Computed values

4-atom tungsten nucleus on the clean monoclinic WO$_{3}$(001) surface, energetically preferred flat adsorption geometry | r2SCAN+rVV10 (remark: may include a change of the surface itself; an atom lies within the surface) | shortest W-W internuclear distance in the cluster 2.43 angstrom | nearest-neighbour distance to surface O 1.94 angstrom | q$_{B}$(cluster) 4.55 e | sum of the Hirshfeld spin moments of the cluster atoms 0.9 μ_B | binding energy of the cluster to the surface, relative to the free cluster in the same frozen geometry (positive if bound) 12.84 eV
W_4/C54-TiSi$_{2}$(001) (bare), energetically preferred flat adsorption geometry | r2SCAN+rVV10 (remark: the thin slab distorts; the surface is metastable, as it has a lower form) | shortest W-W internuclear distance in the cluster 2.45 angstrom | nearest-neighbour distance to surface Si 2.42 angstrom | q$_{B}$(cluster) -0.66 e | sum of the Hirshfeld spin moments of the cluster atoms 0.0 μ_B | binding energy of the cluster to the surface, relative to the free cluster in the same frozen geometry (positive if bound) 14.17 eV